Computed values

Crystal & Case & Method & Remark & Activation barrier with respect to the path's initial configuration [eV] \\
\hline
amorphous SiO₂ terminated with free OH groups at 1.4 per nm² & etch step (*O)2SiF2 + HF(g) + NH3(g) → (*O)SiF3 + *OH + NH3(g) (HF breaking the Si-O back bond, with NH3 as the proton's relay; once the site has reacted with 1 HF), site: Si, initial bonds: F 1.58 Å, F 1.58 Å, O 1.59 Å, O 1.60 Å, bond broken: 1.60 Å, cell area: 1.45 nm² & r2SCAN+rVV10 & this method missed its lab check on barriers; a better way to the gas may need less; a higher saddle may lie on the way; no saddle was found; one patch of a glass that a learned potential made; one site of one small amorphous model; the surface is metastable, as it has a lower form & 1.11 \\